Calculated properties

## quartz (silica) (space group No. 154), pair made of Sn at the Si position and an O monovacancy (Sn_{Si}–V_{O}), total magnetization (μB): 0 for q = +2, 1 for q = +1
DFT-HSE06 results
remark: it has rearranged away from the named sites; one charge is never the lowest (negative U); an unsure charge correction
total mass-weighted distortion ΔQ (+2/+1): 16.45 amu^½ Å
largest shift in atomic position between the relaxed +2 and +1 charge states: 1.45 Å

## non-crystalline In–Ga–Zn oxide with [In]:[Ga]:[Zn] = 10:1:1, Ga atom (bonded to 4 O; to 5 O without the defect; 2.37 Å from the defect) at an O vacancy holding one H (charge +1; as H on metal; the missing O was bonded to 2 In, 1 Ga and 1 Zn; nearest metals In at 2.1 Å, Zn at 2.2 Å, In at 2.2 Å, Ga at 2.4 Å and In at 3.6 Å)
DFT-r2SCAN results
remark: not checked against measurements; a learned potential made the glass; without the cell's charged background, about 0.2 eV higher per unit of positive charge; with the core hole its sign may differ
initial-state Ga 1s core-level binding energy shift relative to the Ga average in the defect-free film: 0.19 eV
initial-state Ga 1s core-level shift (CLS) from the same atom's binding energy in the pristine structure: 0.31 eV

## rearranged form of amorphous InGaZnO4 with OH, after adsorbing 0.9 HCl per nm², reaction HCl(g) → HCl(surface, split or whole), 1.16 nm² cell
rev-vdW-DF2//r2SCAN+rVV10 results
remark: not checked against measurements; a rebuilt layer, which a real surface needn't reach; one patch of a glass that a learned potential made
mean ΔE_rxn from zero up to this coverage: -1.92 eV

## MgSiO₃ in the amorphous state, reaction Mg-O + H2O → Mg-OH + H-O of one molecule with one Mg-O bond, at one typical 2.35 Å bond of the attacked MgO6 unit, leaving-group O attached to 1 Si and 3 Mg, its other bonds at 79°, 113° and 126° to this one
r2SCAN+rVV10 results
remark: a learned potential made the glass; other bonds change too; the molecule falls apart with no barrier
ZPE correction to the reaction energy (from the gas-phase molecule and pristine glass): 0.11 eV

## interstitial O₂ molecule in a-InGaZnO of composition In:Ga:Zn = 3:2:1, void-adjacent site where it sits as triplet O₂ in charge state 0, one O not bonded to any metal, the other bonded to In at 2.58 Å
HISS results
remark: a learned potential made the glass; not checked against measurements, and a related check on crystals missed; one site in one model
effective electron–electron correlation energy U: 0.30 eV

## rock salt Ga0.75Sc0.25N with Gd on 16.7% of the cation sites, stress-free, one quasi-random Ga28Sc12Gd8N48 cell
r2SCAN+rVV10 results
remark: this method missed its lab check
total energy difference with respect to the wurtzite phase: 303.6 meV per formula unit

## gas-phase reaction CuCl(vtms) → CuCl + SiMe3(vinyl), vtms: vinyltrimethylsilane
ωB97M-V//PBE0-D3(BJ) results
remark: this method missed its lab check; unsure, as CCSD(T) disagrees
bond dissociation enthalpy at 298 K: 165.4 kJ mol⁻¹
ΔGr at 298 K and 1 bar: 119 kJ mol⁻¹
ΔGr at 500 K and 1 bar: 86 kJ mol⁻¹
ΔGr at 700 K and 1 bar: 54 kJ mol⁻¹

## first intermediate on the Si–N cleavage pathway for OH⁻ attack on the SiN_x model cluster SiF₃-NH₂ in water, 3 further explicit waters, etchant at 1 mol/L, associative path; at this point: adduct
ωB97M-V/SMD//B3LYP-D4 results
WBI of the Si–N bond to the leaving group: 0.85
partial charge on the central Si from IAO population analysis: 1.97 e
IAO-derived partial atomic charge on the N being displaced: -1.06 e
Si-O Wiberg bond order (new bond): 0.43

## amorphous In-Ga-Zn oxide (In:Ga:Zn = 1:2:1), Ga atom (bonded to 4 O at 1.80 to 1.93 Å) (the higher in coupling of 2 such), defect-free, quenched sample 3
LAK on r2SCAN geometries results
remark: such values missed their lab check; a learned potential made the glass
quadrupole interaction constant C_Q of the ⁷¹Ga nucleus: 16.9 MHz

## the gas-phase dissociation ZnCl(dmae)⁻ → Zn(dmae) + Cl⁻, dmae: 2-dimethylaminoethoxo
ωB97M-V//ωB97X-D3(BJ) results
remark: not checked against measurements
energy change on dissociation at 0 K: 1.34 eV

## Al(111) + 0.9 Cl nm⁻² (terrace), etch step *AlCl + *Cl → AlCl2(g) (the Al is an adatom, and takes Cl from the terrace), 1.10 nm² supercell
RPBE//r2SCAN+rVV10 results
remark: not checked against measurements; the saddle may be that of another motion
forward activation energy: 0.06 eV
reverse activation barrier relative to the adsorbed products: 0.33 eV

## interstitial H in amorphous In-Ga-Zn oxide (In:Ga:Zn = 2:1:3), mean over sites
HISS results
remark: a learned potential made the glass; not checked against measurements; some of its traps are shallow in r2SCAN, and may ionise in a larger cell
hydride-to-hydroxyl conversion energy at charge -1 with two electrons trapped beside the OH: -0.36 eV

## disilicon dinitride oxide (space group No. 36), O-on-N antisite defect (O_{N}), charge 0, spin 1/2, about C1 symmetry, nucleus: N with 3 Si at 1.71 to 1.75 Å, 1.75 Å from the atom with the most spin, mean of 2 alike
r2SCAN on HSE06 geometries results
remark: this charge is never the stable one
¹⁴N quadrupole coupling constant e²qQ/h: -2.06 MHz
atomic spin population (Voronoi partitioning): 0.060 electrons

## fluorine-modified β-Si₃N₄(10-10), obtained from the clean surface by replacing 6.0 N/nm² with 3 F apiece, 1.32 nm² supercell
r2SCAN+rVV10 results
remark: a rebuilt layer, which a real surface needn't reach; from a provisional projection
mean F-Si ICOHP for added F bonded to 1 Si: -9.18 eV
mean BO(F–Si) by ICOBI, added F bonded to 1 Si: 0.69

## a free-standing (101) film of 8 cation layers cut from polar orthorhombic (Pca21) HfO2, polar axis c, with 1 × (Cl⁻ added on the positive face and H⁺ added on the negative face) per 36 Å² cell
PBEsol on r2SCAN+rVV10 geometries results
remark: not checked against measurements
specific surface energy (mean of both faces, relative to the crystal and free HCl at 0 K): 1.17 J m-2
excess energy over the bulk monoclinic (P21/c) polymorph and free HCl molecules at 0 K: 393.3 meV per cation
bulk energy of the parent phase with respect to monoclinic P21/c bulk: 60.0 meV per cation
E_ads per charge pair put on the faces of the bare film by taking up HCl (negative if favourable): -3.616 eV

## clean (110) surface of RuAl, O atom (bonded to C, and to Al of the surface; accepting an H bond from O) of intact adsorbed acetylacetone (enol), adsorbed at a surface density of 1.00 × 10¹⁴ per cm²
PBEsol ΔSCF on r2SCAN+rVV10 geometries results
remark: not checked against measurements
core-level O 1s binding-energy shift (relative to O bonded to C in gaseous Hacac, after adding the adsorbate-free surface's work function): -1.44 eV